{"formula": "Sc5Co4In", "sg": "P4/mmm", "xc": "r2SCAN", "interband ε2 (3 eV)": 17, "interband ε2 (5 eV)": 9.4}
{"formula": "Ru4Zr3Sb", "sg": "R-3m", "xc": "r2SCAN", "interband ε2 (3 eV)": 26, "interband ε2 (5 eV)": 16}
{"formula": "AlIn2Au8", "sg": "Immm", "xc": "r2SCAN", "interband ε2 (0.5 eV)": 65, "interband ε2 (0.75 eV)": 40, "interband ε2 (1 eV)": 37, "interband ε2 (1.25 eV)": 22, "interband ε2 (1.5 eV)": 24, "interband ε2 (2 eV)": 17}
{"formula": "Pd3Ir2", "sg": "R-3m", "xc": "r2SCAN", "interband ε2 (3 eV)": 13, "interband ε2 (5 eV)": 5.1}
{"formula": "Ni3ZnB", "sg": "Pmma", "xc": "r2SCAN", "interband ε2 (0.5 eV)": 69, "interband ε2 (0.75 eV)": 49, "interband ε2 (1 eV)": 46, "interband ε2 (1.25 eV)": 30, "interband ε2 (1.5 eV)": 24, "interband ε2 (2 eV)": 19}
{"formula": "Ga3Rh2Ti3", "sg": "P-62m", "xc": "r2SCAN", "interband ε2 (0.5 eV)": 84, "interband ε2 (0.75 eV)": 68, "interband ε2 (1 eV)": 55, "interband ε2 (1.25 eV)": 44, "interband ε2 (1.5 eV)": 37, "interband ε2 (2 eV)": 23}
{"formula": "Ga2Ni3Tb", "sg": "P6/mmm", "xc": "r2SCAN", "interband ε2 (0.5 eV)": 76, "interband ε2 (0.75 eV)": 49, "interband ε2 (1 eV)": 33, "interband ε2 (1.25 eV)": 27, "interband ε2 (1.5 eV)": 24, "interband ε2 (2 eV)": 21}
{"formula": "WNiPt3", "sg": "C2/c", "xc": "r2SCAN", "interband ε2 (3 eV)": 26, "interband ε2 (5 eV)": 8.5}
{"formula": "Ca6PtAu", "sg": "Amm2", "xc": "r2SCAN", "interband ε2 (0.5 eV)": 68, "interband ε2 (0.75 eV)": 44, "interband ε2 (1 eV)": 34, "interband ε2 (1.25 eV)": 18, "interband ε2 (1.5 eV)": 11, "interband ε2 (2 eV)": 7.6}
{"formula": "SnAl2Au4", "sg": "R-3m", "xc": "r2SCAN", "interband ε2 (0.5 eV)": 103, "interband ε2 (0.75 eV)": 66, "interband ε2 (1 eV)": 58, "interband ε2 (1.25 eV)": 59, "interband ε2 (1.5 eV)": 46, "interband ε2 (2 eV)": 25}
{"formula": "ReYbBa2O6", "sg": "Fm-3m", "xc": "r2SCAN", "interband ε2 (0.5 eV)": 5.8, "interband ε2 (0.75 eV)": 3.9, "interband ε2 (1 eV)": 3.4, "interband ε2 (1.25 eV)": 5.9, "interband ε2 (1.5 eV)": 4.3, "interband ε2 (2 eV)": 0.60}
{"formula": "Zn5Mg", "sg": "P6/mmm", "xc": "r2SCAN", "interband ε2 (0.5 eV)": 69, "interband ε2 (0.75 eV)": 56, "interband ε2 (1 eV)": 63, "interband ε2 (1.25 eV)": 44, "interband ε2 (1.5 eV)": 26, "interband ε2 (2 eV)": 22}